CuAu-I ordered InGaAs2 in P-4m2, -0.75% biaxial strain in the (001) plane; PBE+D3(BJ); volume: 25.7 Å³ per atom